First-principles data

We ran r²SCAN ΔSCF on r²SCAN+rVV10 geometries on a surface Hf atom (bonded to 4 F and 4 O; 2.2 Å below the adsorbate-free surface's top heavy atom) beside intact adsorbed XeF2 on fluorinated ($\bar{1}$11) surface of monoclinic HfO$_2$ with 18.3 F atoms per nm² (coverage 0.76 per nm²) (remark: its lab check passed, but had no case like this; the surface is metastable, as it has a lower form; its calibration, in a metal, may not carry over; a bond of the surface opens; less sure for a transition metal in a compound) and found that its Hf 4f7/2 binding energy (referenced to the vacuum level of the adsorbate-free surface, calibrated to one measured line) is 24.79 eV.